Simulation summary

MACE-MPA-0 (machine-learned potential) predicts that AgAlO2 (P63/mmc) (+1.12% shear strain between [11-20] and [0001]) has an energy difference ΔE with respect to the unstrained lattice of 0.146 meV/atom and a τ of 0.358 GPa.
PET-OMat-S (machine-learned potential) predicts that Cd2MnS3 (P63mc) (+2% biaxial strain in the (11-20) plane) (remark: not the ground state) has an energy difference ΔE with respect to the unstrained lattice of 4.825 meV/atom and an average in-plane stress (tensile positive) of 1.589 GPa.
r2SCAN-L gives Sc2SbAsO6 (R3m) (-0.8% biaxial strain in the (10-10) plane) an energy difference ΔE with respect to the unstrained lattice of 1.258 meV/atom and an average in-plane stress (tensile positive) of -1.072 GPa.
GFN1-xTB (tight binding) gives SiC (silicon carbide) (Cmmm) (+6.75% shear strain between [010] and [100]) an energy difference ΔE with respect to the unstrained lattice of 2.979 meV/atom and a τ of 0.948 GPa.
r2SCAN gives BeHg3TeS3 (R3m) (-2.4% uniaxial strain along [1-100], other dimensions held) an energy difference ΔE with respect to the unstrained lattice of 3.501 meV/atom and an applied uniaxial stress (σ > 0 for tension) of -1.911 GPa.
Stillinger-Weber (force field) gives Hg4Se3S (Amm2) (-3% uniaxial strain along [010]) an energy difference ΔE with respect to the unstrained lattice of 4.276 meV/atom and an applied uniaxial stress (σ > 0 for tension) of -1.577 GPa.
PET-OMat-S (machine-learned potential) gives Nb5Ru (P4/mmm) (+0.8% uniaxial strain along [100]) an energy difference ΔE with respect to the unstrained lattice of 0.590 meV/atom and an applied uniaxial stress (σ > 0 for tension) of 1.332 GPa.
r2SCAN gives Mg2Pb3S3Se2 (R-3m) (+2% biaxial strain in the (10-10) plane) an energy difference ΔE with respect to the unstrained lattice of 6.075 meV/atom and an average in-plane stress (tensile positive) of 1.984 GPa.